According to HSE06, CsKNa2Li12Si4O16 in I4/m has a computed smallest direct gap of 6.79 eV and a computed SOC-corrected band gap of 6.73 eV.
At the r2SCAN level, Ta5MoMn4 in P4/mmm shows a nearest-neighbour Ta–Mn distance of 2.65 angstrom and a nearest-neighbour Ta–Mo distance of 2.74 angstrom.
According to r2SCAN+rVV10, Cs2AuCl5 in I4mm has an in-plane (ab) electron effective mass of 2.2 m_0.
According to HSE06, Mg5Sn2Si2 in Cmce has a computed band-gap energy of 0.00 eV.
According to r2SCAN+rVV10, LuTeAt in Pmmn has a ⟨V_Bader⟩(Lu) of 15.8 Å³, a ⟨V_Bader⟩(Te) of 44.5 Å³ and a ⟨V_Bader⟩(At) of 52.2 Å³.
According to r2SCAN, La5Ni2Ga in I4/mcm has an enthalpy of formation of -0.32 eV atom⁻¹.
At the r2SCAN+rVV10 level, Ba3AuP in P21/m shows an enthalpy of formation of -0.84 eV atom⁻¹.
At the r2SCAN level, La2Mg4CoIr in Amm2 shows a maximum spin moment within an atomic sphere of 1.64 μB.
According to r2SCAN, Y4RuAg3 in P4/mmm has an optical reflectivity R at 450 nm of 36 %, an optical reflectivity R at 550 nm of 50 %, an optical reflectivity R at 633 nm of 51 % and an optical reflectivity R at 650 nm of 50 %.
According to r2SCAN, MgSnSe2 in R-3m has a computed smallest direct gap of 0.84 eV and a computed SOC-corrected band gap of 0.57 eV.
At the r2SCAN level, La3AgIn2 in P-3m1 shows a mean Bader charge on lanthanum atoms of 1.24 e, a mean Bader charge on silver atoms of -1.09 e and a mean Bader charge on indium atoms of -1.31 e.
According to r2SCAN, K2CaP2O7 in P21/c has an enthalpy of formation of -2.74 eV atom⁻¹.